Computed values

compound	space group	system	theory	result
2 × 10¹⁶ cm⁻³ doped, 1.4 µm thick InP layer	-	-	PBE bands matched to HSE06, with golden-rule ionisation and PBE phonon scattering in an energy-diffusion equation	field required for a hole-initiated impact ionization coefficient of 10⁴/cm 0.392 MV/cm
CdAlBr3Cl	P-1, #2	-	HSE06+D3	net magnetization 0.0 Bohr magnetons per atom
orthorhombic perovskite LaGaO3	-	ion: Cu, by: interstitial	the learned potential PET-MAD (on structures that it relaxed and DFT didn't)	activation energy for interstitial copper hopping from a machine-learning force field 0.68 eV; 3D migration barrier of interstitial Cu (machine-learning potential) 0.84 eV
SrRhGe3	I4mm, #107	-	r2SCAN	atomic volume 20 Å³ per atom